Computed values

Ba1 P1 Ru1 [P4/nmm] | HSE06 hybrid DFT | heat of formation -1.02 eV atom⁻¹
Ba1 Hf3 Se8 Sr1 [Cm] | vdW-DF-cx (remark: doubtful: it includes the strain energy of another functional's geometry) | heat of formation -1.52 eV atom⁻¹
SrScZn4 [Pmmm] | r2SCAN meta-GGA | heat of formation -0.24 eV atom⁻¹
ordered CdS₀.₂₅Se₀.₂₅Te₀.₅ [P3m1] | PBEsol+D3(BJ) | heat of formation -0.32 eV atom⁻¹
Mg1 Ni3 S4 [P4̄3m] | BEEF-vdW | heat of formation -0.36 eV atom⁻¹
Al8 Ni1 Ti2 [P4/mmm] | DFT (PBEsol) | heat of formation -0.41 eV atom⁻¹
As2 Ga1 In5 Sb4 [C2] | HSE06 hybrid DFT | heat of formation -0.25 eV atom⁻¹
Al3 Au1 In2 Sc3 [P6̄2m] | PET-OMAD-S (machine-learned potential) | heat of formation -0.54 eV atom⁻¹